Relaxed structures from a DFT study of these cases:
- HfCl4 adsorbed on a full inhibitor layer of imidazole (bound by imidazole → C3H3N2* + ½ H2; 6.1 per nm²) on bare Cu(111)
- the reaction [C3H2N2]H* + HfCl4 → [C3H2N2]HfCl3* + HCl at a full inhibitor layer of imidazole (bound by imidazole → C3H3N2* + ½ H2; 6.1 per nm²) on bare Cu(111)
- HfCl4 adsorbed on a full inhibitor layer of imidazole (bound by imidazole → C3H3N2* + ½ H2; 6.1 per nm²), less one molecule per cell, on bare Cu(111)
- the reaction HfCl4 → HfCl3* + Cl* at a full inhibitor layer of imidazole (bound by imidazole → C3H3N2* + ½ H2; 6.1 per nm²), less one molecule per cell, on bare Cu(111)
- the reaction [C3H2N2]H* + HfCl4 → [C3H2N2]HfCl3* + HCl at a full inhibitor layer of imidazole (bound by imidazole → C3H3N2* + ½ H2; 6.1 per nm²), less one molecule per cell, on bare Cu(111)

They can include metastable forms and reference structures, such as a clean host or a free molecule. Learned potentials proposed many of the starting structures, and made any amorphous part.

A slab (C27Cl4Cu108H27HfN18), relaxed in r2SCAN+rVV10 with the first 54 atoms held:
185
Lattice="13.0813 0 0 -6.5407 11.3288 0 0 0 30" pbc="T T F"
Cu 2.907 0 6
Cu 7.267 0 6
Cu 11.628 0 6
Cu 0.727 1.259 6
Cu 5.087 1.259 6
Cu 9.448 1.259 6
Cu -1.454 2.518 6
Cu 2.907 2.518 6
Cu 7.267 2.518 6
Cu 0.727 3.776 6
Cu 5.087 3.776 6
Cu 9.448 3.776 6
Cu -1.454 5.035 6
Cu 2.907 5.035 6
Cu 7.267 5.035 6
Cu -3.634 6.294 6
Cu 0.727 6.294 6
Cu 5.087 6.294 6
Cu -1.454 7.553 6
Cu 2.907 7.553 6
Cu 7.267 7.553 6
Cu -3.634 8.811 6
Cu 0.727 8.811 6
Cu 5.087 8.811 6
Cu -5.814 10.07 6
Cu -1.453 10.07 6
Cu 2.907 10.07 6
Cu 1.454 0 8.056
Cu 5.814 0 8.056
Cu 10.174 0 8.056
Cu -0.727 1.259 8.056
Cu 3.634 1.259 8.056
Cu 7.994 1.259 8.056
Cu 1.454 2.518 8.056
Cu 5.814 2.518 8.056
Cu 10.174 2.518 8.056
Cu -0.727 3.776 8.056
Cu 3.634 3.776 8.056
Cu 7.994 3.776 8.056
Cu -2.907 5.035 8.056
Cu 1.454 5.035 8.056
Cu 5.814 5.035 8.056
Cu -0.727 6.294 8.056
Cu 3.634 6.294 8.056
Cu 7.994 6.294 8.056
Cu -2.907 7.553 8.056
Cu 1.454 7.553 8.056
Cu 5.814 7.553 8.056
Cu -5.087 8.811 8.056
Cu -0.727 8.811 8.056
Cu 3.634 8.811 8.056
Cu -2.907 10.07 8.056
Cu 1.454 10.07 8.056
Cu 5.814 10.07 8.056
Cu 10.894 3.773 10.04
Cu 6.518 6.267 10.04
Cu 2.181 1.228 10.069
Cu 10.893 1.231 10.126
Cu -0.016 2.502 10.129
Cu 4.322 2.484 10.082
Cu 8.725 2.492 10.124
Cu 6.544 3.754 10.115
Cu 0 5.007 10.079
Cu 4.335 4.989 10.09
Cu 8.721 5.028 10.13
Cu -2.204 6.321 10.121
Cu 2.168 6.285 10.075
Cu 8.713 7.536 10.117
Cu -0.018 7.578 10.097
Cu 4.339 7.558 10.138
Cu 2.174 8.763 10.085
Cu 6.526 8.782 10.137
Cu -4.388 10.048 10.074
Cu 4.353 10.049 10.13
Cu -6.532 11.326 10.077
Cu -2.17 11.323 10.135
Cu 2.169 11.305 10.147
Cu 6.537 1.251 10.152
Cu 2.169 3.774 10.155
Cu -2.177 8.802 10.176
Cu -0.012 10.066 10.162
Cu -1.443 5.063 12.041
Cu 5.07 6.197 12.041
Cu 0.688 6.305 12.031
Cu 11.683 0.002 12.121
Cu 0.744 1.237 12.134
Cu -1.468 2.572 12.117
Cu 4.994 3.735 12.114
Cu 9.515 3.835 12.112
Cu 7.216 5.026 12.124
Cu 7.214 7.461 12.116
Cu -3.732 8.793 12.124
Cu 2.947 9.918 12.124
Cu 7.227 10.057 12.146
Cu -3.686 11.29 12.08
Cu 7.188 0.084 12.203
Cu 9.464 1.084 12.204
Cu 4.99 1.318 12.209
Cu 2.819 2.478 12.157
Cu 7.407 2.557 12.154
Cu 0.644 3.874 12.207
Cu 2.872 5.04 12.23
Cu -3.519 6.324 12.224
Cu 2.89 7.408 12.248
Cu 5.068 8.643 12.249
Cu 0.797 8.78 12.17
Cu -1.441 10.122 12.22
Cu -1.371 7.56 12.287
C 10.314 3.021 13.725
C 7.496 6.217 13.727
C 1.653 2.119 13.789
C 5.368 2.537 13.793
C -3.547 9.644 13.837
C 1.851 9.685 13.781
C 5.779 10.608 13.821
N 9.893 1.766 14.047
N 6.708 2.64 14.007
C 2.944 6.147 13.989
N 0.837 3.157 14.119
N 8.805 6.262 14.098
N 5.487 9.32 14.133
N -2.429 10.384 14.064
N 1.062 10.759 14.061
C -1.022 7.206 14.187
H 0.907 5.915 14.565
N 4.046 6.237 14.778
H 5.695 6.263 14.808
H -0.563 9.165 14.784
N 10.696 3.636 14.877
H -1.95 4.591 14.874
N 1.875 6.026 14.854
N -1.143 6.08 14.928
N 6.745 6.282 14.858
N 2.051 1.555 14.971
N 4.771 2.929 14.965
N 2.286 9.204 14.986
N -4.174 9.497 15.038
N 6.001 11.256 15.002
H 2.68 0.765 15.061
H -0.383 0.921 15.087
H 3.775 3.029 15.087
N -0.717 8.209 15.064
H 2.919 8.423 15.085
H -5.033 8.981 15.174
C 6.932 3.104 15.267
C 10.032 1.609 15.393
C -2.375 10.683 15.408
C 1.022 10.936 15.412
C 0.735 3.223 15.475
C 8.854 6.355 15.453
C 5.519 9.185 15.495
H 7.924 3.297 15.643
H -1.582 11.272 15.837
H 7.058 0.444 15.868
H 9.779 0.694 15.898
C 10.529 2.777 15.922
C 5.719 3.289 15.881
C 7.566 6.364 15.941
C 1.499 2.226 16.031
H 0.145 3.974 15.969
H -3.303 6.433 15.999
H 5.307 8.253 15.989
C 1.788 9.962 16.006
C -3.456 10.117 16.03
C 2.295 6.015 16.149
C 3.655 6.149 16.086
C 5.831 10.397 16.053
C -0.958 6.418 16.252
C -0.694 7.752 16.352
H 5.451 3.723 16.829
H 10.754 3.047 16.942
H 4.364 6.177 16.902
H -1.045 5.691 17.048
H 1.616 5.926 16.977
H 7.197 6.405 16.953
H 2.025 9.768 17.039
H 1.693 1.95 17.054
H -3.764 10.109 17.062
H 5.932 10.71 17.079
H -0.5 8.397 17.192
Cl 4.354 1.11 18.517
Cl 8.169 1.427 18.48
Cl 6.027 4.462 19.38
Hf 6.206 2.147 19.461
Cl 6.273 1.54 21.684

A slab (C27Cl4Cu108H27HfN18), relaxed in r2SCAN+rVV10 with the first 54 atoms held:
185
Lattice="13.0813 0 0 -6.5407 11.3288 0 0 0 30" pbc="T T F"
Cu 2.907 0 6
Cu 7.267 0 6
Cu 11.628 0 6
Cu 0.727 1.259 6
Cu 5.087 1.259 6
Cu 9.448 1.259 6
Cu -1.454 2.518 6
Cu 2.907 2.518 6
Cu 7.267 2.518 6
Cu 0.727 3.776 6
Cu 5.087 3.776 6
Cu 9.448 3.776 6
Cu -1.454 5.035 6
Cu 2.907 5.035 6
Cu 7.267 5.035 6
Cu -3.634 6.294 6
Cu 0.727 6.294 6
Cu 5.087 6.294 6
Cu -1.454 7.553 6
Cu 2.907 7.553 6
Cu 7.267 7.553 6
Cu -3.634 8.811 6
Cu 0.727 8.811 6
Cu 5.087 8.811 6
Cu -5.814 10.07 6
Cu -1.453 10.07 6
Cu 2.907 10.07 6
Cu 1.454 0 8.056
Cu 5.814 0 8.056
Cu 10.174 0 8.056
Cu -0.727 1.259 8.056
Cu 3.634 1.259 8.056
Cu 7.994 1.259 8.056
Cu 1.454 2.518 8.056
Cu 5.814 2.518 8.056
Cu 10.174 2.518 8.056
Cu -0.727 3.776 8.056
Cu 3.634 3.776 8.056
Cu 7.994 3.776 8.056
Cu -2.907 5.035 8.056
Cu 1.454 5.035 8.056
Cu 5.814 5.035 8.056
Cu -0.727 6.294 8.056
Cu 3.634 6.294 8.056
Cu 7.994 6.294 8.056
Cu -2.907 7.553 8.056
Cu 1.454 7.553 8.056
Cu 5.814 7.553 8.056
Cu -5.087 8.811 8.056
Cu -0.727 8.811 8.056
Cu 3.634 8.811 8.056
Cu -2.907 10.07 8.056
Cu 1.454 10.07 8.056
Cu 5.814 10.07 8.056
Cu 10.896 3.777 10.042
Cu 6.521 6.272 10.04
Cu 0.011 0.001 10.075
Cu 4.374 0 10.138
Cu 2.183 1.232 10.067
Cu 10.896 1.232 10.123
Cu 6.54 1.255 10.149
Cu -0.015 2.507 10.126
Cu 4.324 2.49 10.081
Cu 8.727 2.496 10.123
Cu 6.544 3.758 10.114
Cu 0.001 5.011 10.08
Cu 4.337 4.992 10.091
Cu 8.723 5.031 10.128
Cu -2.202 6.323 10.122
Cu 2.17 6.288 10.074
Cu 8.718 7.543 10.121
Cu -0.017 7.581 10.095
Cu 4.341 7.562 10.136
Cu 2.175 8.766 10.082
Cu 6.531 8.786 10.137
Cu -4.386 10.052 10.075
Cu 4.357 10.052 10.127
Cu 2.17 11.307 10.141
Cu 2.169 3.778 10.153
Cu -2.174 8.806 10.178
Cu -0.012 10.07 10.16
Cu -1.442 5.065 12.044
Cu 5.07 6.203 12.04
Cu 0.686 6.307 12.031
Cu 11.685 0 12.123
Cu 0.745 1.246 12.127
Cu -1.471 2.571 12.116
Cu 4.986 3.741 12.12
Cu 9.516 3.843 12.115
Cu 7.217 5.029 12.12
Cu 7.22 7.466 12.119
Cu -3.722 8.809 12.133
Cu 2.951 9.915 12.118
Cu 7.229 10.068 12.149
Cu -3.68 11.294 12.081
Cu 7.19 0.083 12.2
Cu 9.468 1.082 12.192
Cu 4.997 1.325 12.209
Cu 2.822 2.48 12.156
Cu 7.411 2.559 12.152
Cu 0.644 3.872 12.213
Cu 2.868 5.044 12.226
Cu -3.519 6.334 12.225
Cu 2.889 7.412 12.247
Cu 5.07 8.645 12.244
Cu 0.797 8.782 12.166
Cu -1.44 10.128 12.229
Cu -1.372 7.564 12.288
C 10.287 3.026 13.732
C 7.496 6.203 13.727
C 1.664 2.119 13.785
C 5.366 2.586 13.791
C 1.872 9.688 13.78
C 5.814 10.589 13.813
C -3.536 9.664 13.851
N 9.893 1.757 14.032
N 6.708 2.662 13.996
C 2.939 6.13 13.987
N 1.076 10.758 14.05
N 0.845 3.15 14.131
N 8.804 6.265 14.098
N 5.496 9.307 14.129
N -2.415 10.386 14.113
C -1.019 7.192 14.184
H 0.901 5.907 14.566
N 4.042 6.221 14.772
H 5.694 6.231 14.808
H -0.546 9.148 14.781
N 10.689 3.616 14.889
H -1.962 4.574 14.893
N 1.87 6.017 14.853
N -1.153 6.067 14.925
N 6.744 6.255 14.859
H 2.694 0.747 15.035
N 2.067 1.539 14.959
N 4.786 2.894 14.996
N 2.285 9.201 14.991
N -4.187 9.496 15.038
N 6.039 11.236 14.996
H -0.331 0.899 15.081
H 3.792 2.99 15.137
N -0.703 8.192 15.061
H 2.911 8.415 15.099
H -5.05 8.981 15.147
C 6.951 3.024 15.286
C 10.071 1.565 15.369
C 1.008 10.928 15.401
C 0.746 3.196 15.488
C 8.851 6.359 15.454
C 5.515 9.176 15.49
C -2.382 10.652 15.466
H 7.95 3.177 15.662
H 7.023 0.426 15.847
H 9.854 0.628 15.851
C 10.567 2.726 15.916
C 5.747 3.169 15.928
C 7.563 6.35 15.94
H -1.587 11.213 15.927
C 1.513 2.193 16.028
H 0.153 3.938 15.994
H -3.308 6.448 16.001
H 5.284 8.248 15.985
C 1.764 9.952 16.005
C 5.844 10.385 16.047
C 2.293 6.014 16.146
C 3.653 6.143 16.08
C -3.479 10.083 16.055
C -0.966 6.405 16.249
C -0.687 7.736 16.349
H 10.827 2.97 16.933
H 5.506 3.457 16.938
H 4.365 6.174 16.894
H 1.702 1.899 17.048
H -1.064 5.679 17.045
H 1.614 5.932 16.976
H 7.194 6.387 16.952
H 1.978 9.749 17.041
H -3.804 10.049 17.082
H 5.939 10.7 17.073
H -0.487 8.38 17.188
Cl 8.107 3.797 18.648
Cl 6.299 0.415 18.655
Cl 10.105 0.551 18.843
Hf 8.129 1.617 19.42
Cl 8.01 1.681 21.722

A slab (C27Cu108H27N18), relaxed in r2SCAN+rVV10 with the first 54 atoms held:
180
Lattice="13.0813 0 0 -6.5407 11.3288 0 0 0 25" pbc="T T F"
Cu 2.907 0 6
Cu 7.267 0 6
Cu 11.628 0 6
Cu 0.727 1.259 6
Cu 5.087 1.259 6
Cu 9.448 1.259 6
Cu -1.454 2.518 6
Cu 2.907 2.518 6
Cu 7.267 2.518 6
Cu 0.727 3.776 6
Cu 5.087 3.776 6
Cu 9.448 3.776 6
Cu -1.454 5.035 6
Cu 2.907 5.035 6
Cu 7.267 5.035 6
Cu -3.634 6.294 6
Cu 0.727 6.294 6
Cu 5.087 6.294 6
Cu -1.454 7.553 6
Cu 2.907 7.553 6
Cu 7.267 7.553 6
Cu -3.634 8.811 6
Cu 0.727 8.811 6
Cu 5.087 8.811 6
Cu -5.814 10.07 6
Cu -1.453 10.07 6
Cu 2.907 10.07 6
Cu 1.454 0 8.056
Cu 5.814 0 8.056
Cu 10.174 0 8.056
Cu -0.727 1.259 8.056
Cu 3.634 1.259 8.056
Cu 7.994 1.259 8.056
Cu 1.454 2.518 8.056
Cu 5.814 2.518 8.056
Cu 10.174 2.518 8.056
Cu -0.727 3.776 8.056
Cu 3.634 3.776 8.056
Cu 7.994 3.776 8.056
Cu -2.907 5.035 8.056
Cu 1.454 5.035 8.056
Cu 5.814 5.035 8.056
Cu -0.727 6.294 8.056
Cu 3.634 6.294 8.056
Cu 7.994 6.294 8.056
Cu -2.907 7.553 8.056
Cu 1.454 7.553 8.056
Cu 5.814 7.553 8.056
Cu -5.087 8.811 8.056
Cu -0.727 8.811 8.056
Cu 3.634 8.811 8.056
Cu -2.907 10.07 8.056
Cu 1.454 10.07 8.056
Cu 5.814 10.07 8.056
Cu 10.895 3.776 10.041
Cu 6.523 6.271 10.039
Cu 0.011 0 10.074
Cu 4.374 0 10.133
Cu 2.183 1.234 10.064
Cu 10.896 1.232 10.125
Cu -0.016 2.507 10.124
Cu 4.324 2.489 10.08
Cu 8.726 2.496 10.126
Cu 6.545 3.756 10.114
Cu 0.001 5.011 10.077
Cu 4.338 4.992 10.09
Cu 8.724 5.03 10.129
Cu -2.201 6.324 10.121
Cu 2.171 6.287 10.072
Cu 8.718 7.542 10.121
Cu -0.017 7.582 10.094
Cu 4.341 7.561 10.133
Cu 2.175 8.766 10.081
Cu 6.531 8.785 10.137
Cu -4.386 10.051 10.075
Cu 4.356 10.05 10.126
Cu 2.17 11.308 10.145
Cu 6.542 1.253 10.155
Cu 2.169 3.778 10.152
Cu -2.174 8.807 10.178
Cu -0.01 10.071 10.163
Cu -1.442 5.065 12.04
Cu 5.071 6.203 12.037
Cu 0.687 6.307 12.027
Cu 0.745 1.247 12.122
Cu -1.469 2.57 12.116
Cu 4.987 3.742 12.117
Cu 9.517 3.837 12.118
Cu 7.218 5.028 12.118
Cu 7.218 7.463 12.12
Cu -3.724 8.808 12.132
Cu 2.945 9.92 12.119
Cu 7.23 10.07 12.149
Cu -3.677 11.298 12.073
Cu 5.143 11.325 12.121
Cu 7.195 0.081 12.216
Cu 9.469 1.085 12.2
Cu 5 1.327 12.204
Cu 2.821 2.481 12.155
Cu 7.408 2.557 12.161
Cu 0.645 3.873 12.21
Cu 2.87 5.045 12.223
Cu -3.519 6.331 12.224
Cu 2.89 7.411 12.242
Cu 5.067 8.646 12.241
Cu 0.799 8.782 12.168
Cu -1.439 10.131 12.225
Cu -1.371 7.564 12.288
C 10.298 3.021 13.735
C 7.496 6.199 13.73
C 1.659 2.12 13.783
C 5.36 2.601 13.789
C 1.86 9.677 13.782
C 5.814 10.585 13.81
C -3.525 9.645 13.855
N 9.898 1.757 14.049
N 6.701 2.649 14.012
C 2.941 6.119 13.987
N 0.839 3.148 14.133
N 8.804 6.262 14.101
N 5.504 9.303 14.132
N -2.412 10.385 14.101
N 1.075 10.748 14.085
C -1.019 7.197 14.187
H 0.904 5.878 14.56
N 1.87 5.998 14.85
N 4.04 6.226 14.776
H 5.695 6.225 14.812
H -0.541 9.152 14.78
N 10.694 3.626 14.886
H -1.956 4.584 14.883
N -1.151 6.073 14.93
N 6.744 6.245 14.862
H 2.696 0.746 15.024
N 2.064 1.536 14.953
N 4.768 2.907 14.989
N 2.307 9.176 14.975
N -4.165 9.483 15.048
N 6.038 11.241 14.987
H -0.338 0.905 15.064
H 3.775 3.024 15.114
N -0.701 8.197 15.062
H 2.937 8.39 15.053
H -5.021 8.958 15.168
C 6.932 2.99 15.31
C 10.068 1.584 15.389
C -2.371 10.666 15.45
C 1.05 10.902 15.441
C 0.743 3.189 15.491
C 8.852 6.35 15.457
C 5.531 9.178 15.494
H 7.928 3.112 15.704
H 7.086 0.401 15.914
H 9.839 0.656 15.884
C 10.562 2.751 15.924
C 5.722 3.152 15.938
C 7.565 6.337 15.944
H -1.58 11.247 15.893
C 1.512 2.185 16.026
H 0.15 3.929 16
H -3.305 6.44 16
H 5.308 8.251 15.993
C 1.821 9.919 16.011
C 5.854 10.393 16.044
C 2.287 6.007 16.145
C 3.647 6.15 16.084
C -3.457 10.091 16.054
C -0.959 6.41 16.252
C -0.68 7.742 16.35
H 10.811 3.01 16.94
H 5.47 3.437 16.946
H 4.355 6.194 16.899
H 1.702 1.887 17.044
H -1.052 5.684 17.048
H 1.606 5.923 16.972
H 7.196 6.37 16.957
H 2.066 9.704 17.038
H -3.776 10.065 17.083
H 5.955 10.714 17.067
H -0.474 8.385 17.188

A slab (C27Cl4Cu108H27HfN18), relaxed in r2SCAN+rVV10 with the first 54 atoms held:
185
Lattice="13.0813 0 0 -6.5407 11.3288 0 0 0 30" pbc="T T F"
Cu 2.907 0 6
Cu 7.267 0 6
Cu 11.628 0 6
Cu 0.727 1.259 6
Cu 5.087 1.259 6
Cu 9.448 1.259 6
Cu -1.454 2.518 6
Cu 2.907 2.518 6
Cu 7.267 2.518 6
Cu 0.727 3.776 6
Cu 5.087 3.776 6
Cu 9.448 3.776 6
Cu -1.454 5.035 6
Cu 2.907 5.035 6
Cu 7.267 5.035 6
Cu -3.634 6.294 6
Cu 0.727 6.294 6
Cu 5.087 6.294 6
Cu -1.454 7.553 6
Cu 2.907 7.553 6
Cu 7.267 7.553 6
Cu -3.634 8.811 6
Cu 0.727 8.811 6
Cu 5.087 8.811 6
Cu -5.814 10.07 6
Cu -1.453 10.07 6
Cu 2.907 10.07 6
Cu 1.454 0 8.056
Cu 5.814 0 8.056
Cu 10.174 0 8.056
Cu -0.727 1.259 8.056
Cu 3.634 1.259 8.056
Cu 7.994 1.259 8.056
Cu 1.454 2.518 8.056
Cu 5.814 2.518 8.056
Cu 10.174 2.518 8.056
Cu -0.727 3.776 8.056
Cu 3.634 3.776 8.056
Cu 7.994 3.776 8.056
Cu -2.907 5.035 8.056
Cu 1.454 5.035 8.056
Cu 5.814 5.035 8.056
Cu -0.727 6.294 8.056
Cu 3.634 6.294 8.056
Cu 7.994 6.294 8.056
Cu -2.907 7.553 8.056
Cu 1.454 7.553 8.056
Cu 5.814 7.553 8.056
Cu -5.087 8.811 8.056
Cu -0.727 8.811 8.056
Cu 3.634 8.811 8.056
Cu -2.907 10.07 8.056
Cu 1.454 10.07 8.056
Cu 5.814 10.07 8.056
Cu 6.534 6.277 10.037
Cu 13.055 0.025 10.097
Cu 6.553 1.241 10.135
Cu 10.854 1.226 10.122
Cu -0.018 2.479 10.095
Cu 4.348 2.52 10.099
Cu 8.708 2.5 10.13
Cu 2.186 3.771 10.107
Cu 6.557 3.768 10.124
Cu 10.887 3.779 10.107
Cu -0.027 5.005 10.077
Cu 4.356 4.999 10.108
Cu 8.731 5.047 10.112
Cu -2.178 6.271 10.146
Cu 2.167 6.278 10.063
Cu -4.344 7.562 10.132
Cu -0.005 7.563 10.065
Cu 4.34 7.561 10.124
Cu -2.196 8.786 10.115
Cu 2.182 8.775 10.087
Cu 6.511 8.788 10.085
Cu 4.337 10.048 10.135
Cu -4.374 10.065 10.076
Cu -0.006 10.07 10.126
Cu -2.216 11.314 10.086
Cu 2.176 1.237 10.195
Cu 2.156 11.304 10.17
Cu 0.696 6.264 12.014
Cu 5.094 6.284 12.042
Cu 7.215 10.054 11.999
Cu 4.995 1.191 12.054
Cu 11.596 2.483 12.084
Cu 0.71 3.745 12.056
Cu 9.446 3.834 12.122
Cu 7.265 5.108 12.128
Cu -1.38 7.628 12.138
Cu 7.239 7.552 12.081
Cu 0.782 8.75 12.127
Cu -1.472 10.062 12.09
Cu 9.38 1.15 12.218
Cu 2.95 2.586 12.164
Cu 7.272 2.558 12.19
Cu 5.122 3.854 12.183
Cu -1.413 4.92 12.236
Cu 2.898 5.063 12.187
Cu -3.496 6.376 12.192
Cu 2.896 7.433 12.203
Cu 5.093 8.708 12.245
Cu -3.643 8.881 12.231
Cu 2.899 9.947 12.176
Cu 5.035 11.318 12.151
Cu 7.149 0.011 12.295
Cu 0.656 1.235 12.261
Cu -3.712 11.264 12.291
C 7.483 6.32 13.711
C 5.401 1.838 13.779
C 1.824 9.535 13.802
C 9.288 3.181 13.908
C -1.111 6.958 13.913
C 1.265 1.703 14.028
N 5.868 3.102 13.956
C 2.966 5.966 13.975
N 8.784 6.551 14.038
C -3.662 9.946 14.006
C 5.064 10.675 13.955
N 9.144 1.844 14.074
N 2.291 2.648 14.055
N -1.185 5.618 14.113
N 5.258 9.355 14.193
N 0.856 10.417 14.167
H 0.938 5.641 14.493
H 7.394 9.469 14.451
N 1.881 5.83 14.811
N 4.039 6.149 14.786
H 5.702 6.28 14.828
N -4.768 9.715 14.802
N 6.753 6.387 14.856
N 2.234 8.898 14.94
N -2.621 10.15 14.852
N 5.277 1.27 14.992
H 2.975 8.211 14.972
H 4.89 0.318 15.065
N 9.279 3.732 15.148
N -0.964 7.53 15.134
N 4.93 11.277 15.166
H 11.229 0.921 15.3
N 1.091 1.312 15.287
C 2.704 2.815 15.295
C 6.045 3.295 15.311
H 9.361 4.722 15.324
H -0.933 8.533 15.268
C 9.033 1.582 15.419
C 8.848 6.769 15.383
C -1.097 5.37 15.465
C 0.677 10.305 15.522
H 0.389 0.646 15.57
H 3.521 3.472 15.552
C 5.231 9.154 15.556
H 6.43 4.209 15.721
H 8.899 0.589 15.807
H -1.134 4.373 15.878
C 7.581 6.65 15.905
H -3.317 7.014 15.889
C 5.678 2.153 15.963
H 5.349 8.183 16
C 1.544 9.367 16.015
C 9.125 2.76 16.1
C 2.257 5.908 16.117
C 3.61 6.108 16.085
C -0.954 6.567 16.115
C -4.433 9.772 16.12
C -3.093 10.047 16.135
H -0.006 10.919 16.079
C 1.949 1.997 16.197
C 5.023 10.349 16.179
H 2.567 1.312 16.807
H 1.562 5.822 16.935
H 4.286 6.193 16.924
H 7.228 6.751 16.92
H -5.147 9.604 16.908
H 5.655 1.921 17.015
H 1.726 9.016 17.017
H -2.45 10.172 16.997
H 9.094 2.98 17.153
H -0.853 6.797 17.163
H 4.937 10.623 17.218
Cl -0.968 2.211 17.493
Hf 1.229 2.773 18.317
Cl 3.515 3.442 18.483
Cl 0.424 4.811 19.191
Cl 1.362 0.963 19.774

A slab (C27Cl4Cu108H27HfN18), relaxed in r2SCAN+rVV10 with the first 54 atoms held:
185
Lattice="13.0813 0 0 -6.5407 11.3288 0 0 0 30" pbc="T T F"
Cu 2.907 0 6
Cu 7.267 0 6
Cu 11.628 0 6
Cu 0.727 1.259 6
Cu 5.087 1.259 6
Cu 9.448 1.259 6
Cu -1.454 2.518 6
Cu 2.907 2.518 6
Cu 7.267 2.518 6
Cu 0.727 3.776 6
Cu 5.087 3.776 6
Cu 9.448 3.776 6
Cu -1.454 5.035 6
Cu 2.907 5.035 6
Cu 7.267 5.035 6
Cu -3.634 6.294 6
Cu 0.727 6.294 6
Cu 5.087 6.294 6
Cu -1.454 7.553 6
Cu 2.907 7.553 6
Cu 7.267 7.553 6
Cu -3.634 8.811 6
Cu 0.727 8.811 6
Cu 5.087 8.811 6
Cu -5.814 10.07 6
Cu -1.453 10.07 6
Cu 2.907 10.07 6
Cu 1.454 0 8.056
Cu 5.814 0 8.056
Cu 10.174 0 8.056
Cu -0.727 1.259 8.056
Cu 3.634 1.259 8.056
Cu 7.994 1.259 8.056
Cu 1.454 2.518 8.056
Cu 5.814 2.518 8.056
Cu 10.174 2.518 8.056
Cu -0.727 3.776 8.056
Cu 3.634 3.776 8.056
Cu 7.994 3.776 8.056
Cu -2.907 5.035 8.056
Cu 1.454 5.035 8.056
Cu 5.814 5.035 8.056
Cu -0.727 6.294 8.056
Cu 3.634 6.294 8.056
Cu 7.994 6.294 8.056
Cu -2.907 7.553 8.056
Cu 1.454 7.553 8.056
Cu 5.814 7.553 8.056
Cu -5.087 8.811 8.056
Cu -0.727 8.811 8.056
Cu 3.634 8.811 8.056
Cu -2.907 10.07 8.056
Cu 1.454 10.07 8.056
Cu 5.814 10.07 8.056
Cu 10.883 3.77 10.041
Cu 6.518 6.271 10.043
Cu 0.017 0.006 10.071
Cu 2.189 1.239 10.067
Cu 10.88 1.233 10.12
Cu -0.015 2.506 10.116
Cu 2.175 3.769 10.135
Cu 6.546 3.763 10.114
Cu -0.001 5.01 10.072
Cu 4.344 4.991 10.09
Cu 8.721 5.024 10.129
Cu -2.199 6.321 10.112
Cu 2.174 6.278 10.076
Cu 8.713 7.528 10.088
Cu -0.01 7.577 10.083
Cu 4.352 7.561 10.139
Cu 2.18 8.764 10.066
Cu 6.543 8.798 10.141
Cu -4.377 10.071 10.062
Cu 4.375 10.056 10.106
Cu 2.164 11.312 10.138
Cu 4.383 0.012 10.169
Cu 6.522 1.256 10.185
Cu 4.354 2.463 10.155
Cu 8.697 2.486 10.154
Cu -2.17 8.809 10.152
Cu -0.013 10.071 10.155
Cu -1.455 5.051 12.034
Cu 0.681 6.302 12.033
Cu 11.696 0.015 12.111
Cu 0.766 1.282 12.128
Cu -1.462 2.566 12.102
Cu 5.028 3.729 12.122
Cu 9.488 3.806 12.122
Cu 7.218 5.037 12.136
Cu 5.069 6.199 12.063
Cu 7.216 7.463 12.103
Cu -3.748 8.777 12.052
Cu 0.804 8.779 12.142
Cu 2.987 9.919 12.065
Cu -3.672 11.319 12.092
Cu 7.173 0.087 12.199
Cu 9.439 1.1 12.212
Cu 2.886 2.491 12.157
Cu 7.271 2.576 12.201
Cu 0.648 3.864 12.171
Cu 2.883 5.018 12.224
Cu -3.52 6.314 12.206
Cu 2.886 7.416 12.213
Cu -1.375 7.561 12.25
Cu 5.087 8.657 12.247
Cu -5.827 10.099 12.167
Cu -1.444 10.107 12.218
Cu 4.974 1.291 12.737
C 10.361 3.008 13.713
C 7.523 6.25 13.724
C 1.936 9.633 13.709
C -3.673 9.694 13.736
C 1.81 2.218 13.768
C 5.886 10.601 13.785
C 2.955 6.181 13.919
N 9.957 1.749 14.048
N -2.493 10.328 13.977
N 1.165 10.725 13.973
N 6.766 2.7 14.084
N 0.88 3.246 14.05
N 8.835 6.306 14.083
C -0.969 7.215 14.135
N 5.518 9.34 14.13
C 5.646 2.043 14.497
H 0.938 5.983 14.562
N 4.082 6.308 14.667
H -0.441 9.161 14.736
H -1.91 4.598 14.842
N 1.915 6.08 14.818
H 5.741 6.321 14.802
N 10.762 3.629 14.856
N -1.123 6.095 14.878
N 6.784 6.348 14.861
N 2.37 9.173 14.92
N -4.28 9.524 14.941
H -0.202 0.926 14.997
N 2.176 1.703 14.96
H 8.28 3.878 15.046
N -0.626 8.208 15.01
H 2.986 8.38 15.039
N 6.121 11.272 14.953
H 2.92 1.025 15.071
C 7.386 3.288 15.146
H -5.167 9.058 15.074
C 0.725 3.365 15.334
C -2.385 10.537 15.331
C 1.131 10.929 15.316
C 10.129 1.597 15.389
C 8.896 6.443 15.435
C 5.524 9.246 15.496
H 7.156 0.429 15.761
H 0.088 4.113 15.775
H -1.516 10.988 15.774
H 9.884 0.686 15.905
N 5.547 2.22 15.88
C 10.632 2.769 15.905
C 7.612 6.462 15.932
C -3.491 10.017 15.944
C 1.882 9.952 15.924
C 3.733 6.265 15.984
H -3.258 6.541 15.971
H 5.257 8.345 16.018
C 5.891 10.458 16.024
C 1.588 2.419 16.074
C 2.377 6.122 16.097
C -0.921 6.431 16.201
C 6.649 3.006 16.25
C -0.613 7.756 16.297
H 2.341 2.955 16.677
H 1.06 1.762 16.781
H 4.463 6.289 16.778
H 10.871 3.045 16.919
H 7.251 6.529 16.946
H -1.03 5.712 17.002
H 1.734 6.038 16.954
H 2.093 9.767 16.964
H -3.764 9.97 16.984
H 5.998 10.789 17.044
H -0.412 8.404 17.134
H 6.836 3.358 17.263
Hf 5.06 1.863 17.98
Cl -0.424 11.016 18.109
Cl 3.929 3.985 18.212
Cl 3.032 0.811 18.618
Cl 6.485 2.539 19.743
